DFT results

Al₇AgLa₂ (space group P4̄m2, #115), neutral V(Al) (site 3 of 5), supercell size: 40 atoms by BEEF-vdW => density of states within about 0.4 eV of the Fermi energy 0.362 states/eV per atom
WV₅Ta₄C₅ (space group P3m1, #156), Zr(Ta) (site 2 of 4), 8.33% Zr doping by HSE06 hybrid DFT => density of states within about 0.4 eV of the Fermi energy 0.314 states/eV per atom
ordered CaMg₁.₅Zn₀.₅ (space group P6₃/mmc, #194), neutral Mg(Zn), supercell size: 36 atoms by r2SCAN meta-GGA => density of states within about 0.4 eV of the Fermi energy 0.547 states/eV per atom
Zr12Ni4Si11Ge (space group P1) by r2SCAN meta-GGA => density of states within about 0.4 eV of the Fermi energy 0.464 states/eV per atom
PdPt₂Ge (space group Fmmm, #69), Si(Ge), 1 of 8 replaced by r2SCAN meta-GGA => density of states within about 0.4 eV of the Fermi energy 0.330 states/eV per atom
RuCr₂ (space group Fd3̄m, #227), neutral V(Ru), supercell size: 24 atoms by HSE06 hybrid DFT => density of states within about 0.4 eV of the Fermi energy 0.584 states/eV per atom
SnFeNb₆ (space group Pm3̄, #200) by rev-vdW-DF2 => density of states within about 0.4 eV of the Fermi energy 1.054 states/eV per atom
Ag₂Mg₃Sr₂ (space group C2/m, #12), Au(Mg) (next to 4 Ag and 2 Mg), 1 of 12 replaced by HSE06 hybrid DFT => density of states within about 0.4 eV of the Fermi energy 0.433 states/eV per atom